First-principles data

Ta2FeMo2Ni (space group C2/m, No. 12)
functional: EAM (force field)
VRH shear modulus G: 69.67 GPa
modulus of elasticity (Hill average): 185.9 GPa
highest zone-center phonon frequency of the computed cell: 370.8 cm^-1
mixing energy relative to Ta2Fe3Ni and Ta2Mo3Ni in the R-3m structure: 9.873 meV/atom
Hill-averaged Poisson ratio: 0.335
longitudinal sound speed in the polycrystalline material: 4.795 km/s

Ga5PBi3Sb (space group R3m, No. 160)
functional: PET-OMAD-S (machine-learned potential)
VRH shear modulus G: 20.84 GPa
modulus of elasticity (Hill average): 54.33 GPa
single-crystal elastic constant C11: 76.38 GPa
single-crystal elastic constant C12: 33.13 GPa
single-crystal elastic constant C13: 26.50 GPa
single-crystal elastic constant C33: 89.86 GPa

HgCd3Te4 (space group I-42m, No. 121)
functional: r2SCAN meta-GGA
VRH shear modulus G: 14.02 GPa
modulus of elasticity (Hill average): 37.69 GPa
single-crystal elastic constant C11: 51.47 GPa
single-crystal elastic constant C12: 34.86 GPa
single-crystal elastic constant C13: 34.88 GPa

Sr3CaRuN4 (space group P1, No. 1)
functional: SevenNet-0 (machine-learned potential)
remark: doubtful: it relaxed to a cell whose proportions differ from the given one's by over 8%
VRH shear modulus G: 15.15 GPa
modulus of elasticity (Hill average): 40.66 GPa
highest zone-center phonon frequency of the computed cell: 573.0 cm^-1
mixing energy relative to Ca4RuN4 and Sr4RuN4 in the P-1 structure: -4.360 meV/atom
Hill-averaged Poisson ratio: 0.342
longitudinal sound speed in the polycrystalline material: 3.652 km/s

Mg2ScPd2 (space group C2/m)
functional: PET-OMAD-S (machine-learned potential)
VRH shear modulus G: 18.99 GPa
modulus of elasticity (Hill average): 53.14 GPa
Hill-averaged Poisson ratio: 0.399
longitudinal sound speed in the polycrystalline material: 4.390 km/s
polycrystalline transverse sound velocity: 1.798 km/s
Debye temperature from elastic constants: 234.2 K

Sr2AlTaO6 (space group P4/mmm)
functional: DFT (PBEsol)
VRH shear modulus G: 118.5 GPa
modulus of elasticity (Hill average): 291.8 GPa
Hill-averaged Poisson ratio: 0.232
longitudinal sound speed in the polycrystalline material: 7.156 km/s
polycrystalline transverse sound velocity: 4.228 km/s

YAlN2 (space group P3m1)
functional: PET-OMat-S (machine-learned potential)
VRH shear modulus G: 40.74 GPa
modulus of elasticity (Hill average): 110.5 GPa
single-crystal elastic constant C11: 181.6 GPa
single-crystal elastic constant C12: 93.29 GPa
single-crystal elastic constant C13: 103.3 GPa
single-crystal elastic constant C33: 198.7 GPa

Ca5S4Se (space group C2/m, No. 12)
functional: PET-OMat-S (machine-learned potential)
VRH shear modulus G: 36.85 GPa
modulus of elasticity (Hill average): 89.50 GPa
Hill-averaged Poisson ratio: 0.214
longitudinal sound speed in the polycrystalline material: 5.994 km/s
polycrystalline transverse sound velocity: 3.615 km/s
Debye temperature from elastic constants: 412.5 K